{"compound": "CuScS2", "space_group": "P3m1", "system": "scandium-on-copper antisite", "method": "r²SCAN with HSE06 band edges", "remark": "further charges may be stable", "no. of unpaired e⁻ (charge +2)": 0.00, "no. of unpaired e⁻ (charge +1)": 1}
{"compound": "orthorhombic perovskite PbZrO3", "space_group": "Pbam", "system": "aluminum dopant on a zirconium site", "method": "r²SCAN with HSE06 band edges", "no. of unpaired e⁻ (charge 0)": 1, "no. of unpaired e⁻ (charge -1)": 0.00}
{"compound": "β-CdP2", "system": "carbon dopant on a phosphorus site, site 8b at 0.02 0.02 0.63", "method": "r²SCAN with HSE06 band edges", "no. of unpaired e⁻ (charge +1)": 0.00, "no. of unpaired e⁻ (charge 0)": 1, "no. of unpaired e⁻ (charge -1)": 0.00}
{"compound": "MoSeS", "space_group": "P-3m1", "system": "selenium vacancy", "method": "r²SCAN+rVV10 with HSE06 band edges", "no. of unpaired e⁻ (charge 0)": 0.00, "no. of unpaired e⁻ (charge -1)": 1}
{"compound": "Cu3SbSe3", "space_group": "Pnma", "system": "antimony-on-copper antisite, site 4c at 0.21 0.25 0.05", "method": "r²SCAN with HSE06 band edges", "remark": "further charges may be stable", "no. of unpaired e⁻ (charge +2)": 0.00, "no. of unpaired e⁻ (charge 0)": 0.00, "no. of unpaired e⁻ (charge -1)": 1, "no. of unpaired e⁻ (charge -2)": 0.00}
{"compound": "Cs2Ac2ZrSe6", "space_group": "C2/m", "system": "cesium vacancy", "method": "r²SCAN+rVV10 with HSE06 band edges", "remark": "further charges may be stable", "no. of unpaired e⁻ (charge +1)": 0.00, "no. of unpaired e⁻ (charge 0)": 1, "no. of unpaired e⁻ (charge -1)": 0.00}
{"compound": "orthorhombic CaZrO3", "system": "zirconium vacancy", "method": "r²SCAN with HSE06 band edges", "no. of unpaired e⁻ (charge -4)": 0.00}
{"compound": "zircon-type ZrSiO4", "system": "zirconium-on-silicon antisite", "method": "r²SCAN with HSE06 band edges", "no. of unpaired e⁻ (charge +3)": 1, "no. of unpaired e⁻ (charge +2)": 0.00, "no. of unpaired e⁻ (charge 0)": 0.00}